Calculated properties

## the reaction HCOOH* → CHOH* + O* on Ru(10-15) precovered with 1.8 (Cp) per nm², 1.69 nm² cell
r²SCAN+rVV10//rev-vdW-DF2 results
remark: the same calculation in rev-vdW-DF2 missed its lab check on clean surfaces' barriers
barrier height from the adsorbed reactant to the transition state: 0.83 eV
Ea of the reverse step, with the products adsorbed apart as the reference: 1.75 eV

## reaction Ir(EtCp)(CO)2* → Ir(EtCp)(CO)* + CO* on Ir(111) precovered with 5.6 NH per nm², 1.61 nm² surface supercell
rev-vdW-DF2 results
remark: this method missed its lab check on clean surfaces' barriers; the layer rearranges into a higher form than its reference, and a lower one may exist; an adsorbate's ring lies on the surface, and has nearly left its metal; the layer has a lower arrangement that the search missed; the barrier may be too high, as the path starts above the reactants' lowest state; the search may have missed a lower arrangement of the layer
barrier height from the adsorbed reactant to the transition state: 1.03 eV

## H2O* → OH* + H* on Mo(321) precovered with 9.0 CO/nm², 1.11 nm² surface supercell
rev-vdW-DF2 results
remark: this method missed its lab check on clean surfaces' barriers; the layer rearranges into a higher form than its reference, and a lower one may exist; the layer has a lower arrangement that the search missed; the search may have missed a lower arrangement of the layer
barrier height from the adsorbed reactant to the transition state: 1.04 eV

## decomposition of surface-bound CHC(O)CHC(O)O to surface-bound CC(O)CHC(O)O and hydrogen adatom on Rh(100)
r²SCAN+rVV10//rev-vdW-DF2 results
remark: the same calculation in rev-vdW-DF2 missed its lab check
barrier height from the adsorbed reactant to the transition state: 0.62 eV

## SiH3CH3* → SiH2CH3* + H* on Ni/Si-terminated NiSi(111) with 0.6 iPr-dad per nm², 1.54 nm² cell, iPr-dad: 1,4-diisopropyl-1,4-diazabutadiene
optB88-vdW//rev-vdW-DF2 results
remark: the same calculation in rev-vdW-DF2 missed its lab check on clean surfaces' barriers; an adsorbed state may be short-lived; the saddle is mainly another motion than the bond's breaking
barrier height from the adsorbed reactant to the transition state: 0.28 eV

## Hf(NH2)F2* → HfF2* + NH2* on Hf/N-terminated HfN(100)
optB88-vdW//rev-vdW-DF2 results
remark: the same calculation in rev-vdW-DF2 missed its lab check
barrier height from the adsorbed reactant to the transition state: 1.03 eV

## SiHCl3* scission to SiHCl2* + Cl* on Si-terminated IrSi (011) (axis convention b < a < c) precovered by 5.1 F nm⁻², 1.57 nm² surface supercell
r²SCAN+rVV10//rev-vdW-DF2 results
remark: the same calculation in rev-vdW-DF2 missed its lab check on clean surfaces' barriers; the saddle has no imaginary mode on a rigid slab; the saddle is mainly another motion than the bond's breaking
barrier height from the adsorbed reactant to the transition state: 1.03 eV
Ea of the reverse step, with the products adsorbed apart as the reference: 1.74 eV
saddle-point energy with respect to the gaseous reactant: 0.44 eV

## the reaction PH2* → PH* + H* on Pt(111)
RPBE//rev-vdW-DF2 results
barrier height from the adsorbed reactant to the transition state: 0.27 eV

## surface decomposition of AlH2I* to AlHI* + H* on the Al termination of NiAl(100)
RPBE//rev-vdW-DF2 results
barrier height from the adsorbed reactant to the transition state: 0.33 eV
saddle-point energy with respect to the gaseous reactant: -1.77 eV

## cleavage of CH2CC* into CHCC* + H* on a D0₂₃ ZrAl3(110) slab terminated by Al
RPBE//rev-vdW-DF2 results
barrier height from the adsorbed reactant to the transition state: 1.32 eV

## dissociation of adsorbed cyclo[CH(SiI2)CHCHCHCH] into adsorbed Cp and SiI2 on the Si-terminated HfSi(210) surface (lattice parameters b < c < a)
r²SCAN+rVV10//rev-vdW-DF2 results
remark: the same calculation in rev-vdW-DF2 missed its lab check
barrier height from the adsorbed reactant to the transition state: 0.55 eV

## bond scission in adsorbed SiF4 yielding SiF3* + F* on the Si/Ti-terminated (131) plane of the C54 polymorph of TiSi2 (Miller indices for a < b < c)
r²SCAN+rVV10//rev-vdW-DF2 results
remark: the same calculation in rev-vdW-DF2 missed its lab check; DFT didn't follow the whole path
barrier height from the adsorbed reactant to the transition state: 0.20 eV
saddle-point energy with respect to the gaseous reactant: -0.45 eV

## decomposition of CHC* to C2* and H* on the Sc/Si-terminated (010) surface of ScSi indexed with c < a < b
RPBE//rev-vdW-DF2 results
barrier height from the adsorbed reactant to the transition state: 0.98 eV

## decomposition of adsorbed MoCl5 to adsorbed MoCl4 and adsorbed Cl on silicon-terminated tetragonal MoSi2(112) with 6.5 preadsorbed chlorine atoms per square nanometer, 1.24 nm² surface supercell
r²SCAN+rVV10//rev-vdW-DF2 results
remark: the same calculation in rev-vdW-DF2 missed its lab check on clean surfaces' barriers; the surface itself rearranges; the layer rearranges into a higher form than its reference, and a lower one may exist; an adsorbed state may be short-lived; the barrier may be far too high, as the path may not begin at the reactant's lowest pose; the saddle has no imaginary mode on a rigid slab; may include a further rebuilding of the surface; the saddle is mainly another motion than the bond's breaking; further bonds break past the saddle
barrier height from the adsorbed reactant to the transition state: 1.98 eV

## dissociation of adsorbed Al(C2H5)3 into adsorbed Al(C2H5)2 and C2H5 on the Al-terminated θ-CuAl2(001) surface bearing 2.2 hfac per nm², 1.83 nm² cell, hfac: hexafluoroacetylacetonate
r²SCAN+rVV10//rev-vdW-DF2 results
remark: the same calculation in rev-vdW-DF2 missed its lab check on clean surfaces' barriers; the layer rearranges into a lower form than its reference; the barrier may be too high, as the path starts above the reactants' lowest state; the surface itself rearranges; counts from the reactant's rearranged layer; the top may be too high, as its layer is in a higher form than the reactant's; the search may have missed a lower arrangement of the layer; only an estimate, as no saddle converged
barrier height from the adsorbed reactant to the transition state: 0.35 eV

## reaction Ru(dmbd)(CO)2* → Ru(dmbd)(CO)* + CO* on Al/Ru-terminated RuAl(110), dmbd: 2,3-dimethylbutadiene
rev-vdW-DF2 results
remark: this method missed its lab check
barrier height from the adsorbed reactant to the transition state: 0.27 eV

## the reaction Co(CH2CHCH2)(CO)3* → Co(CH2CHCH)(CO)3* + H* on Co/Si-terminated CoSi(100) precovered with 2.6 N(CH3)2 per nm², 1.56 nm² cell
optB88-vdW//rev-vdW-DF2 results
remark: the same calculation in rev-vdW-DF2 missed its lab check on clean surfaces' barriers; an adsorbed state may be short-lived
barrier height from the adsorbed reactant to the transition state: 0.40 eV

## the reaction cyclo[CH(SiCl3)CHCHCHCH]* → (Cp)* + SiCl3* on Si-terminated Mo5Si3(110)
RPBE//rev-vdW-DF2 results
barrier height from the adsorbed reactant to the transition state: 2.27 eV
saddle-point energy with respect to the gaseous reactant: 1.98 eV

## reaction Co(iPr-amd)2* → Co(iPr-amd)* + iPr-amd* on Si-terminated CoSi2(111) precovered with 4.0 I per nm², 1.49 nm² cell, iPr-amd: N,N'-diisopropylacetamidinate
r²SCAN+rVV10//rev-vdW-DF2 results
remark: the same calculation in rev-vdW-DF2 missed its lab check on clean surfaces' barriers; a lower path may have been missed; may be bound too weakly, as this method favours another spin
barrier height from the adsorbed reactant to the transition state: 1.05 eV

## reaction HMe-amd* → Me-amd* + H* on Al-terminated Ni2Al3(10-11), HMe-amd: N,N'-dimethylacetamidine, Me-amd: N,N'-dimethylacetamidinate
r²SCAN+rVV10//rev-vdW-DF2 results
remark: the same calculation in rev-vdW-DF2 missed its lab check
barrier height from the adsorbed reactant to the transition state: 1.15 eV
saddle-point energy with respect to the gaseous reactant: -1.64 eV

## reaction OH* → H* + O* on Ru/Si-terminated CsCl-type RuSi(110) precovered with 10.3 O per nm², 0.97 nm² surface supercell
r²SCAN+rVV10//rev-vdW-DF2 results
remark: the same calculation in rev-vdW-DF2 missed its lab check on clean surfaces' barriers; the surface itself rearranges; the layer rearranges into a lower form than its reference; the layer has a lower arrangement that the search missed; counts from the reactant's rearranged layer; may include a further rebuilding of the surface; the barrier may be too low, as DFT didn't follow the whole path
barrier height from the adsorbed reactant to the transition state: 1.06 eV

## CH2CCHCCH2* → CH2CCHCCH* + H* step on a η2-CuAl(001) slab with Al/Cu termination, Miller indices referred to axes b < c < a
optB88-vdW//rev-vdW-DF2 results
remark: the same calculation in rev-vdW-DF2 missed its lab check
barrier height from the adsorbed reactant to the transition state: 1.43 eV

## the reaction AlCl3F* → AlCl3* + F* on Al-terminated Al3Ta(110) precovered with 8.6 F per nm², 1.4 nm² cell
RPBE//rev-vdW-DF2 results
remark: the surface itself rearranges; an adsorbed state may be short-lived; only an estimate, as no saddle converged
barrier height from the adsorbed reactant to the transition state: 1.81 eV

## reaction TaCp2(NH)* → TaCp(NH)* + (Cp)* on N-terminated ε-TaN(10-11)
optB88-vdW//rev-vdW-DF2 results
remark: the same calculation in rev-vdW-DF2 missed its lab check; the barrier may be far too high, as the path may not begin at the reactant's lowest pose; an earlier saddle may be higher
barrier height from the adsorbed reactant to the transition state: 0.57 eV